Simulation summary

r2SCAN gives L21 YPd2In a magnetic moment of 0.00 μB/atom.
r2SCAN predicts that ZnGa2P4 [C2221] has a magnetic moment of 0.00 μB/atom.
r²SCAN+rVV10 predicts that ReO2F [P4/mmm, tetragonal] has a magnetic moment of 0.00 μB/atom.
r2SCAN gives LiY2AgS4 [P2/m, monoclinic] a magnetic moment of 0.00 μB/atom.
HSE06 gives CuAlSn2P4 [I-4, tetragonal] a magnetic moment of 0.00 μB/atom.
r2SCAN predicts that Ti6RuBi2 [P-62m, hexagonal] has a magnetic moment of 0.00 μB/atom.
r2SCAN gives Cu2ZnSiTe4 [Pmn21, orthorhombic] a magnetic moment of 0.00 μB/atom.
r2SCAN gives BaMg4B5 [P4/mmm] a magnetic moment of 0.00 μB/atom.
rev-vdW-DF2 predicts that Na2PtBr4 [P4/mmm, tetragonal] has a magnetic moment of 0.00 μB/atom.
r2SCAN predicts that CaDyReH6 [F-43m, cubic] (remark: 4f moments left out) has a magnetic moment of 0.00 μB/atom.
r2SCAN gives RbHgF3 [Cmce] a magnetic moment of 0.00 μB/atom.
r²SCAN+rVV10 gives CsScW2O8 [P-3m1, trigonal] a magnetic moment of 0.00 μB/atom.